At the r²SCAN molecular dynamics level, a knocked-on oxygen atom in Al$_{2}$O$_{3}$ (corundum-type, 4-fold Al coordination, 190-atom cell, T = 0 K, single 24.8 eV recoil event along [-0.2 -0.8 1 -0.17], 61° from the vector to a bonded neighbor, aimed to pass 0.9 Å from the Al atom 3.1 Å ahead) shows a number of Al lattice sites left unoccupied of 0.00, a number of O lattice sites left unoccupied of 1, a number of displaced atoms remaining (interstitial, off-site or antisite) of 2, a number of same-species replacements of 0.00 and a final PKA displacement of 2.5 Å.